Computed values

Compound & Symmetry & Case & Functional & Remark & Substitutional energy [eV] \\
\hline
LiNb3O8 & Cm & Na substituting for Li, 1 in 4 & LDA & doubtful: it includes the strain energy of another functional's geometry & 0.53 \\
Ca2IrPd3Ga4 & C222, orthorhombic & Al at the Ga position (site 1 of 3), 1 out of 12 & HSE06 & - & -0.18 \\
RaCa2Sb2 & P-3m1, trigonal & Sn at the Sb position, 1 out of 12 & r2SCAN & - & 2.16 \\
In3AlN3As & P3m1, trigonal & S at the As position, 1 out of 4 & PET-OMAD-S (machine-learned potential) & - & -1.68 \\
Mo2Ga2C & P63/mmc, hexagonal & Ge at the Ga position, 1 out of 16 & r²SCAN+SOC & doubtful: it includes the strain energy of another functional's geometry & 0.05 \\
BaAgGaGe2 & I-4m2, tetragonal & Zn at the Ga position, 1 out of 5 & MACE-MPA-0 (machine-learned potential) & - & 0.00 \\
rutile GeO2 & P42/mnm & Cu substituting for Ge, 1 in 8 & r²SCAN+D3(BJ) & - & 5.53 \\
MgLa2Zn4In3 & C222 & Hg substituting for In (4-fold site), 1 in 9 & PBEsol & - & 0.17 \\
Ta5NbAs3P3 & P3m1, trigonal & C at the P position (site 1 of 3), 1 out of 9 & r2SCAN & - & 2.25 \\
PdAgZn2 & P4/mmm & Fe substituting for Pd, 1 in 8 & SevenNet-l3i5 (machine-learned potential) & doubtful: it relaxed to a cell whose proportions differ from the given one's by over 8% & 1.54 \\
In2Al3PAs4 & I-4m2, tetragonal & Si at the As position (site 1 of 2), 1 out of 12 & PBEsol & - & 1.74 \\
NbMo5Pt2 & P-4m2, tetragonal & Zn at the Pt position, 1 out of 8 & MACE-MPA-0 (machine-learned potential) & - & 1.09 \\
Sr6Ga5N & R-3c & In substituting for Ga (3-fold site), 1 in 10 & optB86b-vdW & doubtful: it includes the strain energy of another functional's geometry & 0.04 \\
Ti2Pd3Te8Se2 & P3m1, trigonal & Zr at the Ti position (next to 3 Se and 3 Te), 1 out of 6 & LDA & doubtful: it includes the strain energy of another functional's geometry & -0.77 \\
Zr2Pd9Ge & P4/mmm & Ti substituting for Zr, 1 in 4 & PBEsol & - & 0.74 \\
YRh4Ga6 & P-6m2, hexagonal & Pd at the Rh position (9-fold site), 1 out of 12 & PBEsol & - & 0.05 \\